Computed values

compound & space group & system & theory & remark & result \\
\hline
Ga₆P₅As & P4̄m2 & selenium substituting for phosphorus (SeP) (site 3 of 3), 1 out of 20 & DFT (PBEsol) & - & substitution energy 0.69 eV \\
SrAu2SnSe4 & I222 & - & HSE12s & - & computed band gap 1.02 eV \\
Ba2ZnBi2 & Cmc21 & (100) surface, 7.3 Å film & DFT (r2SCAN) & - & ionization energy 3.46 eV \\
Sc₃Se & Pnma & neutral scandium self-interstitial (Scᵢ), 32-atom host supercell, Se-rich regime & DFT (PBEsol) & - & formation energy 3.63 eV \\
InGa₃As₃Sb & R3m & cadmium substituting for gallium (CdGa) (site 1 of 3), 1 out of 12 & DFT (r2SCAN) & - & density of states within about 0.4 eV of the Fermi level 0.081 states/eV per atom \\
Ge₂Si & P3̄m1 & - & hybrid DFT (HSE06) & - & computed widest gap near the Fermi level 1.036 eV; computed gap between filled and empty levels 1.036 eV \\
Sc₂AgSi₂ & P4/mbm & neutral xenon at an interstitial site (Xeᵢ), 30-atom simulation cell & r²SCAN+SOC & - & density of states within about 0.4 eV of the Fermi level 0.376 states/eV per atom \\
L21 TiCu₂In & - & neutral copper antisite on the titanium site (CuTi), 32-atom simulation cell & DFT (r2SCAN) & - & density of states within about 0.4 eV of the Fermi level 0.441 states/eV per atom \\
Cs5AuBr4 & I4/mmm & (001) surface, 18.0 Å film & HSE12 & - & computed band gap 3.46 eV \\
Ga₄AlSb₅ & I4̄m2 & selenium substituting for antimony (SeSb) (site 1 of 3), 1 out of 15 & hybrid DFT (HSE06) & doubtful: it includes the strain energy of another functional's geometry & substitution energy 0.19 eV \\
ZnSiO3 & Ibam & Mn substituting for Si, 1 in 8 & DFT (PBEsol) & - & net spin moment of the cell 3 μB; largest spin moment on one atom 2.279 μB \\
MgLa₃Ag₄ & P4/mmm & neutral magnesium antisite on the lanthanum site (MgLa) (12-fold site), 32-atom simulation cell & rMS-RPBEl & - & density of states within about 0.4 eV of the Fermi level 0.847 states/eV per atom \\
HfSeTe & C2/m & neutral vacant tellurium site (VTe), 36-atom cell, chemical potentials of the pure elements & rVV10 & - & formation energy 2.56 eV \\
Mg₂PN₃ & Cmc2₁ & antimony substituting for magnesium (SbMg), dopant: Sb, 25% & vdW-DF2 & - & net spin moment of the cell 0.903 μB; largest spin moment on one atom 0.258 μB \\
Cd2Hg5Te7 & I-4m2 & - & DFT (r2SCAN) & - & lattice constant a 4.658 Å; lattice constant c 45.75 Å \\
MnPd₄Zn₃ & Pmmm & - & r²SCAN+SOC & - & magnetic moment 0.59 μB per atom \\
Ti₂NbTa₂C₅ & R3̄m & - & hybrid DFT (HSE06) & - & density of states within about 0.4 eV of the Fermi level 0.235 states/eV per atom \\
Ta₄Nb & I4/m & neutral vacant niobium site (VNb), 25-atom simulation cell & HSE12s & - & density of states within about 0.4 eV of the Fermi level 1.057 states/eV per atom \\
LiLuTe₂ & P3̄m1 & - & hybrid DFT (HSE06) & - & lattice constant a 4.243 Å; lattice constant c 7.076 Å; density 6.578 g/cm³; mean distance to the nearest neighbour 3.017 Å; shortest distance between two atoms 3.013 Å \\
RuPS(100) & P2₁/c & 10.7 Å thick layer & DFT (LDA) & - & electron affinity 4.97 eV \\
Cu₂InAlTe₄(100) & I4̄2m & 9.1 Å thick layer & hybrid DFT (HSE06) & - & computed band gap 1.29 eV \\
YZnPS & R-3m & sheet, 2 layers & HISS & - & electron affinity 4.96 eV \\
LuCuAs₂ & P4/nmm & cobalt substituting for copper (CoCu), 1 out of 8 & hybrid DFT (HSE06) & - & density of states within about 0.4 eV of the Fermi level 0.169 states/eV per atom; spin polarisation near the Fermi level -8.16 %; net spin moment of the cell 2.072 μB; largest spin moment on one atom 1.987 μB \\
CoAlSi & P21/m & neutral Si vacancy, 36-atom cell & r²SCAN+rVV10 & doubtful: the average over energy may be far from the value at the Fermi level itself, and can even change the other way & density of states within about 0.4 eV of the Fermi level 0.384 states/eV per atom \\
RuPtNi₂Si₈ & P1̄ & - & hybrid DFT (HSE06) & - & density of states within about 0.4 eV of the Fermi level 0.184 states/eV per atom \\
VNi2Zn & P4/mmm & (110) surface, 7.2 Å film & hybrid DFT (HSE06) & - & work function 4.44 eV \\
Cd₃Hg₅Be₂S₂Te₈ & Pm & - & PET-OMAD-S (machine-learned potential) & - & formation energy -0.22 eV per atom \\
CoPt3 & P4/mmm & (110) surface, 7.7 Å film & PBEsol+DMFT & - & largest lasting moment of a d shell in the paramagnet 1.820 μB; largest instantaneous moment of a d shell 1.994 μB \\
InGaS₂ & I4/mcm & neutral sulfur self-interstitial (Sᵢ), 32-atom cell, chemical potentials of the pure elements & hybrid DFT (HSE06) & doubtful: it includes the strain energy of another functional's geometry & formation energy 1.82 eV \\
Y₃CTe(110) & Cmcm & 14.6 Å thick layer & HISS & - & density of states within about 0.2 eV of the Fermi level 0.506 states/eV per atom \\
Sc3IrGa2Al3 & P-62m & (10-10) surface, 5.7 Å film & hybrid DFT (HSE06) & - & work function 3.43 eV \\
2H-niobium diselenide & P6₃/mmc & tungsten substituting for niobium (WNb), 1 out of 8 & MACE-MPA-0 (machine-learned potential) & doubtful: it includes the strain energy of another functional's geometry & substitution energy 0.83 eV \\